Simulation summary

When aluminum thiophosphate (P-42c, no. 112) is calculated with rev-vdW-DF2, the total magnetic moment per atom is 0.00 μ_B/atom. We ran HSE06 hybrid DFT on Bi2GaReO8 (Amm2, no. 38) and found that its calculated band-gap energy is 4.42 eV. We ran r2SCAN+rVV10 on Li2CaPb (Fm-3m, no. 225) and found that its volume is 21.1 Å3/atom. When CaMg7Pd (P312) is calculated with r2SCAN meta-GGA, the volume is 22.1 Å3/atom. When chromium selenide bromide (P4_2/mmc, no. 131) is calculated with HSE06 hybrid DFT, the calculated minimum direct band gap is 0.85 eV. When ScWO4 (Cmmm, no. 65) is calculated with r2SCAN+U, the volume is 11.7 Å3/atom. When SrAgCl (P4/nmm) is calculated with r2SCAN, for the best-conducting or the mean polarisation, the lowest plasmon resonance energy (max-conductivity or avg. polarization) is 3.37 eV. When trilithium hexafluoroaluminate (R-3c, no. 167) is calculated with r2SCAN+rVV10, the mass per unit volume is 2.32 g/cm^3, the E_compound − E_competing phases is 52 meV per atom and the cohesive energy of the solid is 4.85 eV/atom. When Li3RhPd (R-3m) is calculated with r2SCAN meta-GGA, the formation energy from the elements is -0.25 eV/atom. We ran DFT (PBEsol) on Na3PtH4 (Pmmm) and found that its mass per unit volume is 4.26 g/cm^3 and its DOS at the Fermi level is 0.07 per eV per atom. When La6MoO12 (R-3) is calculated with r2SCAN meta-GGA, the mass per unit volume is 6.12 g/cm^3, the E_compound − E_competing phases is 8 meV per atom and the cohesive energy of the solid is 6.77 eV/atom. We ran r2SCAN meta-GGA on Mn4BeB4 (Immm) and found that its volume is 8.5 Å3/atom.